DFT results

Si7C3Ge4 [R3m], -2% biaxial strain in the (0001) plane by GFN1-xTB (tight binding) -> average DOS within approximately ±0.4 eV of the Fermi level 0.134 states/eV per atom
Ca3PCl3 [Pm-3m], +3.6% shear strain between [110] and [001] by PBEsol -> strain energy 2.171 meV atom⁻¹, τ_shear 0.762 GPa
Cd2Mn2SeTe3 [P3m1] by SevenNet-l3i5 (machine-learned potential) -> lowest optical phonon frequency at Γ (imaginary shown as negative) 26.46 cm-1
RbMg2AsSe [I-4m2] by PBEsol -> volume 32.1 Å^3/atom
YGa3N4 [Pm-3m] by WC (remark: doubtful: it includes the strain energy of another functional's geometry) -> formation energy -0.35 eV per atom
PdAuSn8 [C222], +2% equibiaxial strain in (001), other strain components zero by PBE -> mean nearest-neighbor separation 2.862 Å, minimum first-shell distance around Sn 2.852 Å, distance from Sn to its farthest first-shell neighbor 3.168 Å
Co4Mn3Al [Im-3m] by PBEsol (remark: without LO-TO splitting) -> maximum zone-center phonon frequency (no LO-TO splitting) 387 cm-1
Cd3Hg2Te5 [R3m] by Stillinger-Weber (force field) -> C44 15.91 GPa, Hill-averaged Poisson ratio 0.318, vL (polycrystal) 3.127 km/s, isotropic aggregate VS 1.615 km/s, Debye temperature from elastic constants 166.4 K
In5AlSb6 [P3m1], keeping the Ga5AlSb6 lattice by PET-OMAD-S (machine-learned potential) (remark: without LO-TO splitting) -> maximum zone-center phonon frequency (no LO-TO splitting) 358 cm-1
Au4PbSnP4 [Amm2] by r2SCAN+SOC (remark: doubtful: it includes the strain energy of another functional's geometry) -> formation energy -0.16 eV per atom
Ti4Co5Ni [P4/mmm], -0.5% biaxial strain in the (110) plane by PET-OMat-S (machine-learned potential) -> strain energy 0.561 meV atom⁻¹, average in-plane normal stress (+ tensile, − compressive) -1.449 GPa
ordered Hf0.25Zr0.75C [Pm-3m] by PBEsol -> volume 12.6 Å^3/atom
RuNiCu2 [Cm], (100)-plane biaxial strain: -1% by PET-OMat-S (machine-learned potential) -> volume 12.0 Å^3/atom
BaHg [Pm-3m] by r2SCAN -> average DOS within approximately ±0.2 eV of the Fermi level 0.702 states/eV per atom, avg. Fermi velocity vF 6.755 10⁵ m/s
VNbS4 [P2/m] by PBEsol -> density 4.372 g/cm^3, mean nearest-neighbor separation 2.345 Å, unit-cell edge length a 5.298 Å, b lattice parameter 3.229 Å, lattice constant c 6.042 Å, β angle of the conventional unit cell 90.38 deg
Co3Fe [Pm-3m] by PBE -> Debye temperature from elastic constants 470.4 K
Ga2Se2Te, two-dimensional crystal by PBEsol (remark: doubtful) -> E_vac − EF 5.39 eV
Ca2TiSnO6 [P4/mmm] by PBEsol (remark: doubtful) -> effective mass of electrons 0.64 mₑ
TiPtSi [F-43m], +0.5% [001] uniaxial strain by RPBE -> calculated bandgap energy 0.85 eV
CuO (copper(II) oxide) [P42/mmc], (001)-plane biaxial strain: +3% by PBE -> (001) out-of-plane strain -2.083 %
wurtzite AlP [P63mc] by PBE -> lowest optical phonon frequency at Γ (imaginary shown as negative) 105.2 cm-1, mean electronic dielectric constant ε∞ 8.178 [measured: AlP (F-43m): electronic permittivity = 7.54]
Na2NiC2O6 [R-3] by PBE+U -> max. atomic spin moment ms 1.810 μ_B
ordered In0.75Ga0.25Te [I-42m] by PBE -> volume 32.3 Å^3/atom
Sn2Ge2Se3Te [Pm] by rev-vdW-DF2 -> effective mass of electrons 0.33 mₑ
MnHgSe2 [R3m] by PBE (remark: not the ground state) -> net spin moment 1.25 Bohr magnetons per atom
TaOsAgZn [P4mm], at 8 GPa by PBEsol -> average DOS within approximately ±0.2 eV of the Fermi level 0.512 states/eV per atom, avg. Fermi velocity vF 3.952 10⁵ m/s
ordered AlP0.75As0.25 [Cm] by PET-OMat-S (machine-learned potential) -> formation energy -0.59 eV per atom
Sc2GaAlO6 [P-6m2], uniaxial ε_[0001] = +1.6%, ε⊥ = 0 by HSE06 -> calculated bandgap energy 4.86 eV
ordered Mo0.25W0.75Te2 [Pm], -3.6% [100] uniaxial strain by PBE+D3(BJ) (remark: doubtful: the cells may differ in a second way, such as a distortion that only some of them made, so their differences needn't come from the stated change) -> average DOS within approximately ±0.4 eV of the Fermi level 0.271 states/eV per atom, strain energy 12.94 meV atom⁻¹, σ (uniaxial, tension positive) -5.047 GPa
Hf2TiTaN4 [P2/m] by MACE-MPA-0 (machine-learned potential) (remark: without LO-TO splitting) -> maximum zone-center phonon frequency (no LO-TO splitting) 506 cm-1
CO2 [P3221], at 7.5 GPa by PBEsol -> unit-cell edge length a 3.971 Å, lattice constant c 4.558 Å, density 3.523 g/cm^3, mean nearest-neighbor separation 1.385 Å, minimum first-shell distance around C 1.385 Å, distance from C to its farthest first-shell neighbor 1.392 Å [measured: CO2 (cubic, Pa-3) at ambient pressure: density = 1.56 g/cm³ (194 K)]
2H-tin(IV) sulfide [P-3m1], (0001)-plane biaxial strain: -1.6% by PBE+D3(BJ) -> calculated bandgap energy 1.37 eV [measured: unstrained SnS2 (hexagonal, P-3m1): band gap = 2.3 eV]